Formula  Symmetry  System  Functional  Remark  Result
LiNdP4O12  C2/c, No. 15  T = 300 K  r²SCAN  -  median mean free path of heat carriers 36 nm; median vg of heat-carrying phonons 3.0 km s⁻¹; median phonon lifetime (heat-carrying modes) 11 ps
Tb3CuSnS7  P63, No. 173  -  r²SCAN  -  position of the strongest Raman peak 348 cm^-1; percent area of the most intense Raman band 51; scattering efficiency of the strongest Raman line 3300 ×10⁻⁹ per cm per sr; total Raman scattering efficiency 6400 ×10⁻⁹ per cm per sr; average high-frequency dielectric constant ε∞ 7.13
Ba3ZnRu2O9  P63/mmc  at 600 K  r²SCAN  -  lattice thermal conductivity 1.7 W/mK; kL (no isotope scattering) 1.7 W/mK; lattice contribution to the thermal conductivity with 100 nm grains 1.5 W/mK; thermal diffusivity of the lattice 0.59 mm²/s; ρc_v 2.86 MJ/(m³ K); heat-capacity-weighted anharmonic linewidth (% of frequency) 5.3
Ba2LaSbO6  R-3  -  r²SCAN  without LO-TO splitting  top zone-centre optical mode 721 cm^-1
ScCrTeO6  P-31c  at 300 K  r2SCAN+U  -  lattice thermal conductivity 14 W/mK; kL (no isotope scattering) 14 W/mK; lattice contribution to the thermal conductivity with 100 nm grains 8.1 W/mK; thermal diffusivity of the lattice 5.3 mm²/s; ρc_v 2.65 MJ/(m³ K); heat-capacity-weighted anharmonic linewidth (% of frequency) 0.85
Ba3CuTa2O9  C2/m, No. 12  -  r²SCAN  has imaginary modes; without LO-TO splitting  top zone-centre optical mode 815 cm^-1
BaIn2  Imma  -  HSE06 + SOC  -  Seebeck coefficient S (undoped, DOS scattering, 300 K) -11 uV/K; Seebeck coefficient S (undoped, DOS scattering, 600 K) -15 uV/K; Seebeck coefficient S (undoped, DOS scattering, 900 K) -11 uV/K
B2 IrAl  Pm-3m  -  HSE06 + SOC  -  Seebeck coefficient S (undoped, DOS scattering, 300 K) 7 uV/K; Seebeck coefficient S (undoped, DOS scattering, 600 K) 22 uV/K; Seebeck coefficient S (undoped, DOS scattering, 900 K) 45 uV/K
beta-MgSO4  -  -  r²SCAN  -  rms displacement of Mg along the a axis at 298 K 0.087 Å; u_rms(Mg) along b at 298 K 0.087 Å; rms vibrational amplitude of magnesium in the c direction at 298 K 0.089 Å; rms displacement of S along the a axis at 298 K 0.072 Å; u_rms(S) along b at 298 K 0.076 Å; rms vibrational amplitude of sulfur in the c direction at 298 K 0.081 Å
alpha-Ag3VO4  -  -  r2SCAN + SOC  The undoped crystal's own electrons and holes change the coefficient by 10 μV/K or more up to 10¹⁸ per cm³ at 900 K, and the second set's often at heavier doping and lower temperature too. Those values hang on the gap, and on giving electrons and holes the same relaxation time. r2SCAN usually makes a gap too narrow. HSE06 gives these bands a gap of 2.03 eV  relaxation-time-normalized electrical conductivity of the undoped crystal along its most conductive axis at 600 K 0.00028 ×10¹⁸ per Ω m s; relaxation-time-normalized electrical conductivity of the undoped crystal along its most conductive axis at 900 K 0.019 ×10¹⁸ per Ω m s; undoped σ/τ along the second-best conducting axis at 600 K 9.9e-05 ×10¹⁸ per Ω m s; undoped σ/τ along the second-best conducting axis at 900 K 0.0070 ×10¹⁸ per Ω m s; electrical conductivity divided by relaxation time (undoped, third-best conducting axis, 600 K) 8e-05 ×10¹⁸ per Ω m s; electrical conductivity divided by relaxation time (undoped, third-best conducting axis, 900 K) 0.0058 ×10¹⁸ per Ω m s
MgZn3S4  P-43m  -  r²SCAN  -  Kurtz–Perry effective second-harmonic generation coefficient dKP 5.73 pm/V; maximum second-order NLO coefficient d for co-polarized fundamental and SH waves 7.83 pm/V; optical refractive index 2.229; Miller's rule coefficient Δ 0.092 pm/V
half-Heusler HfIrSb  -  -  HSE06 + SOC  -  ratio of electrical conductivity to relaxation time at 900 K without doping 0.00038 ×10¹⁸ per Ω m s
Ca5Mn4O9  Cm, No. 8  T = 300 K  r2SCAN+U  -  frequency ω at which the normalized cumulative κL of 100 nm grains reaches 50% 81 cm^-1; frequency ω at which the normalized cumulative κL of 100 nm grains reaches 90% 305 cm^-1
LiInSi2O6 pyroxene  -  mobile holes (h⁺)  HSE06 + SOC  -  600 K Seebeck coefficient when doped to 1e+18 carriers per cubic centimeter 794 uV/K; 600 K Seebeck coefficient when doped to 1e+19 carriers per cubic centimeter 596 uV/K; 600 K Seebeck coefficient when doped to 1e+20 carriers per cubic centimeter 398 uV/K; 600 K Seebeck coefficient when doped to 1e+21 carriers per cubic centimeter 202 uV/K
Ba2CaC6O6N6  R-3, No. 148  T = 300 K  r²SCAN  -  κL,a 2.6 W/mK; κ_lat (b axis) 2.6 W/mK; c-axis phonon thermal conductivity kph 2.4 W/mK
PtP2O6F2  P-3, No. 147  -  r2SCAN+rVV10  -  high-frequency edge of the phonon DOS 1200 cm^-1; highest long-wavelength LO phonon frequency ωLO 1187 cm^-1; phonon band center 503 cm^-1; Debye characteristic temperature from the first moment of the phonon spectrum 965 K; max. phononic bandgap width 235 cm^-1; ZPVE 93.6 meV atom⁻¹
FeCo4Al5  P4/mmm, No. 123  -  r²SCAN  -  pressure coefficient of the highest-frequency mode 4.2 cm-1/GPa; Grueneisen coefficient of the highest-lying vibrational mode 1.68; minimum mode Grüneisen parameter for frequencies at or above 50 cm-1 1.47; incompressibility 163 GPa
SrAg2O2  I41/amd  -  r²SCAN  -  αe 3.54; electron polaron binding energy 102 meV; Fröhlich α (holes) 3.29; polaronic binding energy of a hole 96 meV; polaron mass for holes 2.9 m_e; effective LO phonon energy ħω_LO 27 meV
LiSr2Si3  Fddd  holes  HSE06 + SOC  -  maximum S²σ/τ at 300 K 8.1 ×10¹⁰ W/(m K² s); maximum S²σ/τ at 600 K 14 ×10¹⁰ W/(m K² s); maximum S²σ/τ at 900 K 11 ×10¹⁰ W/(m K² s)
NiCoF4  Cmmm, No. 65  -  r2SCAN+U  -  average self-force constant of Ni 230 N/m; average self-force constant of Co 216 N/m; average self-force constant of F 124 N/m
YBi2InO6  P21/c, No. 14  T = 600 K  r²SCAN  -  frequency at 50% cumulative lattice thermal conductivity 48 cm^-1; frequency at 90% cumulative lattice thermal conductivity 191 cm^-1
Na2CN2  C2/m, No. 12  -  r²SCAN  -  total (electronic + ionic) dielectric constant 6.1
TmCuW2O8  P2/c, No. 13  -  r²SCAN  -  rms displacement of W along the a axis at 298 K 0.067 Å; u_rms(W) along b at 298 K 0.077 Å; rms vibrational amplitude of tungsten in the c direction at 298 K 0.073 Å; rms displacement of O along the a axis at 298 K 0.092 Å; u_rms(O) along b at 298 K 0.101 Å; rms vibrational amplitude of oxygen in the c direction at 298 K 0.093 Å
MgHgTe2  P-4m2, No. 115  -  r2SCAN + SOC  The undoped crystal's own electrons and holes change the coefficient by 10 μV/K or more up to 10¹⁸ per cm³ at 900 K, and the second set's often at heavier doping and lower temperature too. Those values hang on the gap, and on giving electrons and holes the same relaxation time. r2SCAN usually makes a gap too narrow. HSE06 gives these bands a gap of 1.13 eV  ratio of electrical conductivity to relaxation time at 600 K without doping 0.0012 ×10¹⁸ per Ω m s; ratio of electrical conductivity to relaxation time at 900 K without doping 0.031 ×10¹⁸ per Ω m s